cubic TiMo15 (Pm-3m) by HSE06 -> ΔEf -0.05 eV per atom
Ni2Cu3In5 (P3m1) by r2SCAN (remark: doubtful: it includes the strain energy of another functional's geometry) -> ΔEf 0.17 eV per atom